{"compound": "β-O", "space_group": "R-3m, no. 166", "system": "under an applied pressure of 1.5 GPa", "method": "optB88-vdW", "volume [Å^3/atom]": 13.0}